Computed values

Within DFT (r2SCAN), Sn2CoDy in P-1 (remark: 4f moments left out) is found to have a d(log moment)/d(log volume) of 2.05 and a hydrostatic bulk modulus of 77.1 GPa.
ZnCr2C in P63/mmc was studied in DFT (r2SCAN), where its d(log moment)/d(log volume) equals 2.02 and its hydrostatic bulk modulus equals 147 GPa.
Within DFT (r2SCAN), VTi2Sb in P42/mmc is found to have a d(log moment)/d(log volume) of 1.84 and a hydrostatic bulk modulus of 122 GPa.
Mg3Ca3Sr2 in Immm was studied in DFT (r2SCAN), where its d(log moment)/d(log volume) equals 0.07 and its hydrostatic bulk modulus equals 18.9 GPa.
Within DFT (r2SCAN), Rh2NiMn in P4/mmm is found to have a d(log moment)/d(log volume) of 0.71 and a hydrostatic bulk modulus of 209 GPa.
Within DFT (r2SCAN), μ-Ni6Nb7 is found to have a d(log moment)/d(log volume) of 11.2 and a hydrostatic bulk modulus of 208 GPa.
Within DFT (r2SCAN), SnMgY2 in P4/mmm is found to have a d(log moment)/d(log volume) of 1.13 and a hydrostatic bulk modulus of 54.8 GPa.
Within DFT (r2SCAN), RhScBa2O6 in Fm-3m is found to have a d(log moment)/d(log volume) of 0.11 and a hydrostatic bulk modulus of 158 GPa.
Within r2SCAN+U, Cr2P3O12 in R-3 is found to have a d(log moment)/d(log volume) of 0.84 and a hydrostatic bulk modulus of 58.0 GPa.
Within DFT (r2SCAN), Al2V6Ti in C2/m is found to have a d(log moment)/d(log volume) of 2.94 and a hydrostatic bulk modulus of 126 GPa.
Within r2SCAN+U, Ni2MnFe3P6O24 in R3 is found to have a d(log moment)/d(log volume) of 0.54 and a hydrostatic bulk modulus of 135 GPa.
Within DFT (r2SCAN), GaRu3V2 in P4/mmm is found to have a d(log moment)/d(log volume) of 8.07 and a hydrostatic bulk modulus of 248 GPa.